HfRu on 3C-SiC(001) was studied in r2SCAN with HSE06 band edges (remark: this method failed its lab check), where its E_c − E_F at the interface equals 0.35 eV and its E_F − E_v at the interface equals 1.87 eV.

a W₂B contact to Si (100) was studied in r2SCAN, where its interfacial energy σ equals 1.60 J/m2.

Within r2SCAN+rVV10 with HSE06 band edges, monolayer Bi2Se3 on Cr(100) (remark: the sheet didn't stay whole; this method failed a lab check: a barrier's change between two contacts, against spectra) is found to have an E_F − E_v at the interface of 1.216 eV.

Ag(111) on Y2SiO5(−111) (X2 oxyorthosilicate structure) was studied in r2SCAN+rVV10, where its interfacial distance equals 2.18 angstrom.

Within r2SCAN+rVV10, I4/mmm MoSi2(001) on R-3 MgPdF6(01-12) (remark: this method failed a lab check: work of separation) is found to have a work of separation (WoS) of 3.61 J/m2.

the CdP₂ (100) (Pna2₁)/Ge (110) (Fd3̄m) heterojunction was studied in r2SCAN+rVV10 with HSE06 band edges, where its valence-band offset (CdP₂ minus Ge) equals -1.17 eV and its conduction-band offset (CdP₂ minus Ge) equals 0.28 eV.

Within HSE06 + SOC, InAs0.125Sb0.875/In0.5625Ga0.4375Sb on In0.5625Ga0.4375Sb(110) (remark: a layer has next to no gap) is found to have a conduction-band offset (In₀.₅₆₂₅Ga₀.₄₃₇₅Sb minus InAs₀.₁₂₅Sb₀.₈₇₅) of 0.059 eV and a theoretical band gap E_g of In₀.₅₆₂₅Ga₀.₄₃₇₅Sb of 0.176 eV.

Within r2SCAN+rVV10, the ZrIr₃ (110) (Pm3̄m)/CdP₂ (100) (Pna2₁) interface is found to have a shortest nearest-neighbour distance across the interface of 2.23 angstrom and an interfacial dipole of 0.94 eV.

the In2Se3-oct/GeH vdW heterojunction was studied in r2SCAN+rVV10 with HSE06 band edges (remark: unreliable, as it has next to no gap), where its conduction-band offset (In₂Se₃-oct minus GeH) equals -1.737 eV.

the Ni₂Si (001) (Pnma)/ZrO₂ (110) (Fm3̄m) interface was studied in r2SCAN+rVV10, where its shortest nearest-neighbour distance across the interface equals 1.75 angstrom and its interfacial dipole equals 1.86 eV.

Within r2SCAN with HSE06 band edges, a crystalline HfZrN₂/amorphous HfO₂ stack (remark: a learned potential made the glass; doubtful) is found to have an E_F − E_v at the interface of 3.412 eV.

Within r2SCAN+rVV10, the Mo₀.₇₅W₀.₂₅Se₂/MoSSe vdW heterojunction is found to have an interlayer binding energy per unit area of 17.47 meV/Å², an interlayer distance of 3.545 angstrom and an interfacial dipole of 0.022 eV.

Sc5Pb3 on 6H-SiC(0001) was studied in r2SCAN with HSE06 band edges (remark: this method failed its lab check), where its E_c − E_F at the interface equals 0.83 eV and its E_F − E_v at the interface equals 2.08 eV.

Within a dielectric-dependent hybrid + SOC, the β-Al₀.₂₅Ga₁.₇₅O₃–β-Ga₂O₃ heterointerface, coherently strained to (010)-oriented β-Al₁.₂₅Ga₀.₇₅O₃ (remark: this method failed a lab check: barrier for holes) is found to have a valence-band offset (β-Al₀.₂₅Ga₁.₇₅O₃ minus β-Ga₂O₃) of 0.020 eV.

the CaBr₂ (100) (Pnnm)/Cs₂O (0001) (R3̄m) interface was studied in r2SCAN+rVV10, where its work of separation (WoS) equals 0.14 J/m2, its shortest nearest-neighbour distance across the interface equals 3.95 angstrom and its interfacial dipole equals 1.46 eV.

Pnnm CaCl2(100) on P-3m1 Ag2BaS2(10-11) was studied in r2SCAN+rVV10, where its work of separation (WoS) equals 0.28 J/m2, its shortest nearest-neighbour distance across the interface equals 2.85 angstrom and its interfacial dipole equals 1.25 eV.

Ag₂F (011̄1) (P3̄m1) on HfSiO₄ (100) (I4₁/amd) was studied in r2SCAN+rVV10 with HSE06 band edges (remark: this method failed a lab check: a barrier's change between two metals on one substrate), where its E_c − E_F at the interface equals 3.60 eV and its E_F − E_v at the interface equals 3.69 eV.

Within r2SCAN, a Sb₃In/amorphous Al₂O₃ stack (remark: a learned potential made the glass) is found to have a work function of the separated electrode of 4.173 eV and a rigid work of separation of 0.479 J/m2.

Bi_Si at the Y₃Si₅(0001)/Si(111) interface (0.65×10¹⁴ per cm²) was studied in r2SCAN (remark: an idealized interface; this method failed its lab check), where its dopant segregation energy (interface minus Si bulk) equals -0.70 eV and its dopant energy at the interface relative to that in bulk Y₃Si₅ equals 0.34 eV.

the Si₃Ge (112) (P4̄m2) [diamond structure (110)]/AlGaAs₂ (100) (P4̄m2) [zincblende (110)] heterojunction, lattice match 2 was studied in r2SCAN+rVV10 with dielectric-dependent hybrid r2SCAN band edges (remark: not checked against measurements), where its valence-band offset (Si₃Ge minus AlGaAs₂) equals 0.51 eV and its conduction-band offset (Si₃Ge minus AlGaAs₂) equals -0.55 eV.

Within HSE06 + SOC, GaP0.0625Sb0.9375/GaAs0.125Sb0.875 on GaAs0.125Sb0.875(001) is found to have a conduction-band offset (GaAs₀.₁₂₅Sb₀.₈₇₅ minus GaP₀.₀₆₂₅Sb₀.₉₃₇₅) of -0.092 eV, a valence-band offset (GaP₀.₀₆₂₅Sb₀.₉₃₇₅ minus GaAs₀.₁₂₅Sb₀.₈₇₅) of 0.035 eV, a theoretical band gap E_g of GaP₀.₀₆₂₅Sb₀.₉₃₇₅ of 0.627 eV and a theoretical band gap E_g of GaAs₀.₁₂₅Sb₀.₈₇₅ of 0.570 eV.

Within r2SCAN, a Sc₃Si₅ contact to Si (111), with Pt segregated at the interface is found to have an interfacial energy σ of -0.08 J/m2.

a TiSi contact to Si (100), with Se segregated at the interface was studied in r2SCAN, where its interfacial energy σ equals 1.42 J/m2.

F-43m InP(100) on P4/nmm SnO(001) was studied in r2SCAN+rVV10 with HSE06 band edges, where its valence-band offset (InP minus SnO) equals -0.77 eV and its conduction-band offset (InP minus SnO) equals 0.37 eV.

the Ta (100) (Im3̄m)/Mg₃NF₃ (100) (Pm3̄m) interface was studied in r2SCAN+rVV10, where its shortest nearest-neighbour distance across the interface equals 2.04 angstrom and its interfacial dipole equals 1.84 eV.

Within r2SCAN+rVV10, the ScTaO₄ (010) (P2/c)/SiSe₂ (110) (Ibam) interface is found to have a work of separation (WoS) of 0.21 J/m2, a shortest nearest-neighbour distance across the interface of 2.87 angstrom and an interfacial dipole of 0.68 eV.

a TiAl contact to β-Ga₂O₃ (001) was studied in r2SCAN, where its interfacial energy σ equals -2.14 J/m2.

a MoB contact to c-BN (110) was studied in r2SCAN with HSE06 band edges (remark: this method failed its lab check), where its E_c − E_F at the interface equals 3.09 eV and its E_F − E_v at the interface equals 2.69 eV.

Within HSE06 + SOC, CdS0.4375Te0.5625/Cd0.4375Mg0.5625Te on Cd0.4375Mg0.5625Te(001) is found to have a conduction-band offset (Cd₀.₄₃₇₅Mg₀.₅₆₂₅Te minus CdS₀.₄₃₇₅Te₀.₅₆₂₅) of 0.841 eV, a valence-band offset (CdS₀.₄₃₇₅Te₀.₅₆₂₅ minus Cd₀.₄₃₇₅Mg₀.₅₆₂₅Te) of 0.184 eV, a theoretical band gap E_g of CdS₀.₄₃₇₅Te₀.₅₆₂₅ of 1.152 eV and a theoretical band gap E_g of Cd₀.₄₃₇₅Mg₀.₅₆₂₅Te of 2.177 eV.

GaN with an amorphous Si₀.₇Ho₀.₃O₁.₈₅ overlayer was studied in dielectric-dependent PBE0 (remark: a learned potential made the glass; 4f levels left out), where its theoretical band-gap energy of the gate insulator equals 8.028 eV.

Within r2SCAN+rVV10, the La (111) (Fm3̄m)/Zr₂N₂S (0001) (P6₃/mmc) interface (remark: this method failed a lab check: work of separation) is found to have a work of separation (WoS) of 2.95 J/m2.

Within r2SCAN, a PdCu contact to In₂AsP (001) is found to have an interfacial energy σ of 0.11 J/m2.